Computed values

DFT-LDA predicts that PbMgS2 (Pmmn, #59) has a hole eff. mass (directional harmonic avg.) of 0.361 m_e.
HSE gives Sr4TaNbN2O6 (Amm2, #38) a calculated band-gap energy of 1.88 eV.
GGA-PBEsol predicts that CdZn3O4 (P-4m2) has a hole eff. mass (directional harmonic avg.) of 0.244 m_e.
GGA-PBEsol gives Mn3N2 (I4/mmm, #139) (under uniaxial strain of -1.5% in the [001] direction) (remark: not the ground state) a lattice parameter a of 2.808 angstrom, a length of lattice vector c of 11.69 angstrom, a ρ_calc of 6.949 g/cm^3, a mean nearest-neighbor separation of 1.875 angstrom, a distance from manganese to the closest atom in its first coordination shell of 1.841 angstrom and a largest Mn–ligand distance in the first coordination shell of 2.000 angstrom. Experimentally, unstrained Mn3N2 (tetragonal, I4/mmm) has a = 2.974, c = 12.126 Å.
r²SCAN predicts that Pd3Co (P63/mmc, #194) has a mean density of states in a window of roughly ±0.2 eV centred on EF of 1.077 states/eV per atom, a spin polarization around the Fermi energy of -74.03 % and a max. atomic spin moment ms of 2.306 μB. Experiment gives Pd3Co (phase not stated) an ordered moment of 1.92 μB (for Co, neutron diffraction).
PET-OMat-S+D3(BJ) (machine-learned potential) gives Ne (Fm-3m, #225) an arithmetic mean of the Voigt and Reuss shear moduli of 8.54 GPa, a Young's modulus (Voigt–Reuss–Hill average) of 21.44 GPa, an elastic stiffness coefficient c11 of 21.98 GPa, an elastic stiffness coefficient c12 of 10.93 GPa, an elastic stiffness coefficient c44 of 11.43 GPa and a polycrystalline Poisson's ratio ν (Hill average) of 0.256.
r²SCAN+D3(BJ) predicts that WMo2S2Se2Te2 (P3m1, #156) ((0001) in-plane biaxial strain of -1%) (remark: doubtful: the gap is so narrow that the bands may be crossed or inverted) has a calculated band-gap energy of 0.02 eV.
HSE06+D3 gives C14H24Si2 (C2/m, #12) (at 2 GPa) (remark: doubtful: two programs disagree under rVV10) a volumetric strain of -12.37 %.
MACE-MPA-0 (machine-learned potential) predicts that Sc2GeTe (P-3m1) has an atomic volume of 23.6 A^3/atom.
rVV10 predicts that C7H8S (P21, #4) (at 2 GPa) (remark: doubtful: the cell isn't fully relaxed) has an atomic volume of 9.1 A^3/atom.
optB88-vdW predicts that Y5ScNi2Zn4 (C2/m, #12) ((001) in-plane biaxial strain of +1%) has a mean density of states in a window of roughly ±0.4 eV centred on EF of 0.739 states/eV per atom.
PET-OMat-S (machine-learned potential) predicts that BaMoSe3 (Pm-3m, #221) has an arithmetic mean of the Voigt and Reuss shear moduli of 20.01 GPa, a Young's modulus (Voigt–Reuss–Hill average) of 54.39 GPa, an elastic stiffness coefficient c11 of 82.55 GPa, an elastic stiffness coefficient c12 of 55.29 GPa, an elastic stiffness coefficient c44 of 25.88 GPa and a polycrystalline Poisson's ratio ν (Hill average) of 0.359.